Task: estimate the DFT (r2SCAN) result for HfAgPtZn in I-4m2 (on the lattice of HfRhPtZn).
Answer: ρλ perpendicular to the c-axis 11.90 10⁻¹⁶ Ω m² and ρλ figure of merit for c-axis transport 22.54 10⁻¹⁶ Ω m²

Q: What does DFT-PBEsol give for Mg₂LaAs₂ in #164?
A: The ρλ perpendicular to the c-axis is 15.91 10⁻¹⁶ Ω m², the ρλ figure of merit for c-axis transport is 258.9 10⁻¹⁶ Ω m², the Voigt-Reuss-Hill Poisson ratio ν_VRH is 0.253, the vL (polycrystal) is 4.975 km s⁻¹, the transverse sound velocity vt of the polycrystalline aggregate is 2.860 km s⁻¹ and the Debye temperature from elastic constants is 329.8 K.

Task: estimate the DFT-PBEsol result for BaLaZn₂Sb₂ in #164.
Answer: ρλ perpendicular to the c-axis 22.34 10⁻¹⁶ Ω m², Voigt-Reuss-Hill Poisson ratio ν_VRH 0.216, vL (polycrystal) 3.891 km s⁻¹, transverse sound velocity vt of the polycrystalline aggregate 2.341 km s⁻¹ and Debye temperature from elastic constants 255.9 K

Q: What does DFT-PBEsol give for ZnScSe₂ in #166 (with the lattice vectors of MgScSe₂)?
A: The ρλ perpendicular to the c-axis is 26.21 10⁻¹⁶ Ω m² and the ρλ figure of merit for c-axis transport is 14.90 10⁻¹⁶ Ω m².

Q: What does DFT-PBEsol give for La2CdCu in P4/mmm (on the lattice of La2AgCu)?
A: The ρλ perpendicular to the c-axis is 11.42 10⁻¹⁶ Ω m² and the ρλ figure of merit for c-axis transport is 12.91 10⁻¹⁶ Ω m².

Q: What does DFT (r2SCAN) give for HfGeS2 in R-3m?
A: The ρλ perpendicular to the c-axis is 11.76 10⁻¹⁶ Ω m² and the ρλ figure of merit for c-axis transport is 23.17 10⁻¹⁶ Ω m².

Q: What does DFT-PBEsol give for InSi₂ in #166 (with the lattice vectors of InGa₂)?
A: The ρλ perpendicular to the c-axis is 11.30 10⁻¹⁶ Ω m² and the ρλ figure of merit for c-axis transport is 9.330 10⁻¹⁶ Ω m².

Q: What does DFT-PBEsol give for CoNiSi₂ in #99?
A: The ρλ perpendicular to the c-axis is 13.39 10⁻¹⁶ Ω m² and the ρλ figure of merit for c-axis transport is 11.64 10⁻¹⁶ Ω m².

Task: estimate the DFT (r2SCAN) result for Zn₂C in #164.
Answer: ρλ perpendicular to the c-axis 9.700 10⁻¹⁶ Ω m² and ρλ figure of merit for c-axis transport 12.34 10⁻¹⁶ Ω m²

Task: estimate the r2SCAN-L result for MgPdZn₂ in #139.
Answer: ρλ perpendicular to the c-axis 10.68 10⁻¹⁶ Ω m² and ρλ figure of merit for c-axis transport 17.06 10⁻¹⁶ Ω m²

Q: What does r2SCAN+D3(BJ) give for LiAgCu in #156?
A: The ρλ perpendicular to the c-axis is 7.228 10⁻¹⁶ Ω m² and the ρλ figure of merit for c-axis transport is 16.55 10⁻¹⁶ Ω m².

Task: estimate the DFT (LDA) result for L11 PdPt in R-3m.
Answer: ρλ perpendicular to the c-axis 4.165 10⁻¹⁶ Ω m² and ρλ figure of merit for c-axis transport 4.784 10⁻¹⁶ Ω m²

Q: What does DFT-PBEsol give for Ti₄LiAg in #123?
A: The ρλ perpendicular to the c-axis is 19.31 10⁻¹⁶ Ω m², the ρλ figure of merit for c-axis transport is 15.54 10⁻¹⁶ Ω m², the Voigt-Reuss-Hill Poisson ratio ν_VRH is 0.297, the vL (polycrystal) is 4.611 km s⁻¹, the transverse sound velocity vt of the polycrystalline aggregate is 2.479 km s⁻¹ and the Debye temperature from elastic constants is 318.4 K.

Q: What does DFT-PBEsol give for CaPt₃P in #99?
A: The ρλ perpendicular to the c-axis is 16.39 10⁻¹⁶ Ω m², the ρλ figure of merit for c-axis transport is 8.627 10⁻¹⁶ Ω m², the Voigt-Reuss-Hill Poisson ratio ν_VRH is 0.324, the vL (polycrystal) is 4.422 km s⁻¹, the transverse sound velocity vt of the polycrystalline aggregate is 2.255 km s⁻¹ and the Debye temperature from elastic constants is 291.6 K.

Task: estimate the DFT-PBEsol result for LaY3 in P-6m2 (on the lattice of LaSc3).
Answer: ρλ perpendicular to the c-axis 11.50 10⁻¹⁶ Ω m² and ρλ figure of merit for c-axis transport 8.931 10⁻¹⁶ Ω m²

Task: estimate the DFT (r2SCAN) result for TaCuZn₂ in #99.
Answer: ρλ perpendicular to the c-axis 8.464 10⁻¹⁶ Ω m² and ρλ figure of merit for c-axis transport 15.34 10⁻¹⁶ Ω m²

Task: estimate the DFT-PBEsol result for Ti₂Ni in #139 (with the lattice vectors of Ti₂Au).
Answer: ρλ perpendicular to the c-axis 12.72 10⁻¹⁶ Ω m² and ρλ figure of merit for c-axis transport 7.822 10⁻¹⁶ Ω m²

Task: estimate the r2SCAN+rVV10 result for TaAuCu in #187.
Answer: ρλ perpendicular to the c-axis 28.92 10⁻¹⁶ Ω m² and ρλ figure of merit for c-axis transport 7.447 10⁻¹⁶ Ω m²

Task: estimate the DFT-PBEsol result for Sr₃CaCu₂ in #123.
Answer: ρλ perpendicular to the c-axis 16.61 10⁻¹⁶ Ω m², ρλ figure of merit for c-axis transport 16.99 10⁻¹⁶ Ω m², Voigt-Reuss-Hill Poisson ratio ν_VRH 0.249, vL (polycrystal) 3.387 km s⁻¹, transverse sound velocity vt of the polycrystalline aggregate 1.957 km s⁻¹ and Debye temperature from elastic constants 204.5 K

Q: What does DFT (r2SCAN) give for TaPt₂Ni in #139?
A: The ρλ perpendicular to the c-axis is 14.69 10⁻¹⁶ Ω m² and the ρλ figure of merit for c-axis transport is 11.05 10⁻¹⁶ Ω m².

Q: What does DFT-PBEsol give for bcc W (uniaxially strained by +1% along [111])?
A: The ρλ perpendicular to the c-axis is 7.874 10⁻¹⁶ Ω m², the ρλ figure of merit for c-axis transport is 8.059 10⁻¹⁶ Ω m², the E_strain is 1.703 meV/atom and the uniaxial stress σ (positive in tension) is 3.585 GPa.

Q: What does DFT (r2SCAN) give for ScRh₂Ag in #123?
A: The ρλ perpendicular to the c-axis is 6.742 10⁻¹⁶ Ω m² and the ρλ figure of merit for c-axis transport is 10.05 10⁻¹⁶ Ω m².

Q: What does DFT-PBEsol give for WC-type OsB?
A: The ρλ perpendicular to the c-axis is 8.464 10⁻¹⁶ Ω m² and the ρλ figure of merit for c-axis transport is 13.03 10⁻¹⁶ Ω m².

Q: What does DFT (r2SCAN) give for LaPd₂Al in #166?
A: The ρλ perpendicular to the c-axis is 10.45 10⁻¹⁶ Ω m² and the ρλ figure of merit for c-axis transport is 18.65 10⁻¹⁶ Ω m².

Q: What does DFT (r2SCAN) give for TaNiSi in F-43m (-1% biaxial strain in the (001) plane)?
A: The ρλ perpendicular to the c-axis is 9.360 10⁻¹⁶ Ω m², the ρλ figure of merit for c-axis transport is 9.656 10⁻¹⁶ Ω m², the E_strain is 2.863 meV/atom and the half-trace of the in-plane stress tensor (compression negative) is -3.119 GPa.

Task: estimate the AM05 result for BaGa₂Sb in #99.
Answer: ρλ perpendicular to the c-axis 23.44 10⁻¹⁶ Ω m² and ρλ figure of merit for c-axis transport 199.6 10⁻¹⁶ Ω m²

Q: What does DFT (r2SCAN) give for AgZr₃ in #187?
A: The ρλ perpendicular to the c-axis is 11.09 10⁻¹⁶ Ω m² and the ρλ figure of merit for c-axis transport is 12.33 10⁻¹⁶ Ω m².

Q: What does DFT (r2SCAN) give for BaPdNiSi in R3m?
A: The ρλ perpendicular to the c-axis is 8.013 10⁻¹⁶ Ω m² and the ρλ figure of merit for c-axis transport is 64.18 10⁻¹⁶ Ω m².

Task: estimate the DFT-PBEsol result for CdZr in #129.
Answer: ρλ perpendicular to the c-axis 11.06 10⁻¹⁶ Ω m² and ρλ figure of merit for c-axis transport 16.49 10⁻¹⁶ Ω m²

Q: What does DFT-PBEsol give for Hf₂TaCN in #160?
A: The ρλ perpendicular to the c-axis is 30.39 10⁻¹⁶ Ω m², the ρλ figure of merit for c-axis transport is 19.55 10⁻¹⁶ Ω m², the Voigt-Reuss-Hill Poisson ratio ν_VRH is 0.241, the vL (polycrystal) is 5.580 km s⁻¹, the transverse sound velocity vt of the polycrystalline aggregate is 3.258 km s⁻¹ and the Debye temperature from elastic constants is 453.3 K.

Q: What does DFT-PBEsol give for RuCd₂ in #140 (with the lattice vectors of RuSn₂)?
A: The ρλ perpendicular to the c-axis is 10.09 10⁻¹⁶ Ω m² and the ρλ figure of merit for c-axis transport is 13.33 10⁻¹⁶ Ω m².

Task: estimate the DFT-PBEsol result for BaYAu₂ in #123.
Answer: ρλ perpendicular to the c-axis 12.38 10⁻¹⁶ Ω m², ρλ figure of merit for c-axis transport 12.49 10⁻¹⁶ Ω m², Voigt-Reuss-Hill Poisson ratio ν_VRH 0.323, vL (polycrystal) 3.019 km s⁻¹, transverse sound velocity vt of the polycrystalline aggregate 1.545 km s⁻¹ and Debye temperature from elastic constants 174.1 K